Computed values

## CuC2N3 [Cmcm]
r2SCAN+D3(BJ) results
theoretical minimum direct band gap: 2.465 eV

## Ba2LaTaSe6 [R-3, no. 148]
GW (G0W0 from HSE06) results
theoretical minimum direct band gap: 1.654 eV